Compound	Symmetry	Case	Theory	Remark	Result	experiment
NaCsF₂	#166	-	PBE+D3(BJ)	doubtful	hole mass (harmonic mean over directions) 2.132 m_e	-
AgLi₅Cl₆	#12	-2% biaxial strain parallel to (010)	DFT (LDA)	-	longest distance from Cl to its first shell of neighbours 2.641 Å; strain normal to the (010) plane 1.780 %	-
fcc Nb	-	-	WC	-	density of states at the Fermi level 1.479 states/eV per atom; mean Fermi velocity 5.224 10⁵ m/s	-
NiIn4	I4/mmm	-	DFT (r2SCAN)	-	density of states within about 0.2 eV of the Fermi level 0.403 states/eV per atom	-
VLiSe₂	#166	pressure: 2 GPa	DFT (PBEsol)	-	volume 17.4 Å³/atom	-
Fe3Au	Pm-3m	-	EAM (force field)	-	shear modulus (Hill average) 40.82 GPa; Young's modulus (Hill average) 111.0 GPa; elastic constant C11 156.1 GPa; elastic constant C12 118.5 GPa; elastic constant C44 68.07 GPa; Poisson's ratio (Hill average) 0.359	-
ScInN2	Cmmm	-	PET-OMat-S (machine-learned potential)	-	shear modulus (Hill average) 108.6 GPa; Young's modulus (Hill average) 270.8 GPa; highest zone-centre vibration of the computed cell 531.0 cm⁻¹; energy relative to the Amm2 order 2.167 meV/atom	-
Co₂Os₄Mo₉	#35	-	DFT (PBE)	-	lattice constant a 13.38 Å; lattice constant b 13.45 Å; lattice constant c 4.933 Å	-
gamma-InSe	#160	-	optB88-vdW	doubtful: the gap is so narrow that the bands may be crossed or inverted	theoretical smallest direct gap 0.119 eV	smallest direct gap = 1.35 eV (rhombohedral)
AgNO₃	#160	-	DFT (PBEsol)	-	bulk modulus 43 GPa	AgNO3 (Pbca): bulk modulus = 28.8 GPa
Ga₃Sc₂YN₆	#8	-	DFT (PBEsol)	-	mean distance from the Ga site to its 6 nearest neighbours 2.224 Å	-
TiSiC₂	#186	-	DFT (PBE)	-	elastic constant C33 258.1 GPa; elastic constant C44 53.34 GPa	-
AlGaIn₂S₆	#146	pressure: 2 GPa	PET-OMAD-S+D3(BJ) (machine-learned potential)	-	volume 18.6 Å³/atom	-
Ni8CN	Fm-3m	-	DFT (PBE)	-	net moment 0.27 μB/atom	-
Ga₃InTe₄	#156	[11̄00] axis strained uniaxially by +2%	PBE+D3(BJ)	-	energy relative to the unstrained cell 2.100 meV/atom; uniaxial stress, positive in tension 1.126 GPa	-
GeSi₂N₄	#160	-	DFT (LDA)	-	hole mass (harmonic mean over directions) 0.869 m_e	-
InAl6Sb5As2	Imm2	-	DFT (r2SCAN)	-	mean electron mass 0.17 m_e	-
PbSe	-	atomically thin sheet	HSE03	-	theoretical smallest direct gap 1.539 eV	-
GeBi2Se2Te2	-	sheet	DFT (PBE)	-	mean in-plane Young's modulus of the sheet 71.77 N/m	-
ZrNb₃O₈	#121	-1.5% biaxial strain parallel to (110)	DFT (PBEsol)	-	theoretical band gap 0.00 eV	-
AlGa₃N₄	#156	+1% biaxial strain parallel to (0001)	DFT (r2SCAN)	-	volume 11.3 Å³/atom	-
PbCl₂	-	atomically thin sheet	DFT (PBE)	-	hole mass (harmonic mean over directions) 1.926 m_e; mean in-plane Young's modulus of the sheet 16.18 N/m	-
Ni3Cu3Sn2	Amm2	-	MACE-MPA-0 (machine-learned potential)	-	volume 13.6 Å³/atom	-
In4Sb3P	P-43m	-	DFT (PBE)	-	density 5.257 g/cm³; mean distance to the nearest neighbour 2.727 Å; lattice constant a 6.465 Å; mean distance from the Sb site to its 4 nearest neighbours 2.852 Å	-